First-principles data

Hf2 Sn1 Zn2 in Cmmm, #65 by DFT-r2SCAN → DOS at the Fermi level 0.45 per eV per atom
Cr3RhIr2 in Imma by DFT-r2SCAN → DOS at the Fermi level 1.13 per eV per atom
Rh7 Sn3 in C2/m, #12 by DFT-r2SCAN → DOS at the Fermi level 0.57 per eV per atom
Ni6 Pt1 Y12 in Im3̄, #204 by DFT-r2SCAN → DOS at the Fermi level 0.94 per eV per atom
Ag3 Cr1 F7 in Cmmm, #65 by r2SCAN+U → DOS at the Fermi level 0.41 per eV per atom
Ba1 P4 Pd2 in I4/mmm, #139 by DFT-r2SCAN → DOS at the Fermi level 0.24 per eV per atom
Ti2Pt2GaAl in P-6m2 by DFT-r2SCAN → DOS at the Fermi level 0.41 per eV per atom
Cu2 La1 Sc1 in P4/mmm, #123 by DFT-r2SCAN → DOS at the Fermi level 0.75 per eV per atom
Al2 La3 Sn2 in Immm, #71 by DFT-r2SCAN → DOS at the Fermi level 0.41 per eV per atom
Ca1 Rh1 Si1 in P2₁/c, #14 by DFT-r2SCAN → DOS at the Fermi level 0.31 per eV per atom
Ca3Ni3Al in Cmcm by DFT-r2SCAN → DOS at the Fermi level 0.51 per eV per atom
Al3 Pd2 Sc1 in P6/mmm, #191 by DFT-r2SCAN → DOS at the Fermi level 0.38 per eV per atom
Y6C2O2N in C2/m by DFT-r2SCAN → DOS at the Fermi level 0.21 per eV per atom
Cr1 Fe5 Mn2 in I4/mmm, #139 by DFT-r2SCAN → DOS at the Fermi level 0.78 per eV per atom
S12 Te1 Y6 in R3̄, #148 by DFT-r2SCAN → DOS at the Fermi level 0.15 per eV per atom
Co1 Sb1 Y2 in P2₁/m, #11 by DFT-r2SCAN → DOS at the Fermi level 0.58 per eV per atom
Ba3 Ca1 O9 Sn2 in P3̄m1, #164 by DFT-r2SCAN → DOS at the Fermi level 0.44 per eV per atom
FeSi-type PdAl by DFT-r2SCAN → DOS at the Fermi level 0.25 per eV per atom
Ga1 Ni1 in C2/m, #12 by DFT-r2SCAN → DOS at the Fermi level 0.42 per eV per atom
Sc2Ni3 in Immm by DFT-r2SCAN → DOS at the Fermi level 1.08 per eV per atom
Au6 Cr1 Pd2 in C2/m, #12 by DFT-r2SCAN → DOS at the Fermi level 0.34 per eV per atom
Fe1 Mn1 Zn6 in P4/mmm, #123 by DFT-r2SCAN → DOS at the Fermi level 0.35 per eV per atom
Ir2 Te2 Y7 in Imm2, #44 by DFT-r2SCAN → DOS at the Fermi level 0.60 per eV per atom
Sr2PdGa3Al4 in P-4m2 by DFT-r2SCAN → DOS at the Fermi level 0.31 per eV per atom